When a Sn atom occupying an Al lattice site (SnAl) in α-Al<sub>2</sub>O<sub>3</sub> (charge 0, spin 1/2, about C3 symmetry, nucleus: Al with 6 O at 1.82 to 1.99 Å, 3.19 Å from the atom with the most spin, mean of 3 alike) is calculated with PBEsol on HSE06 geometries (remark: this charge is never the stable one), the ²⁷Al C<sub>Q</sub> is -3.44 MHz and the spin-up minus spin-down electron count in the atom's Voronoi cell is 0.001 electrons.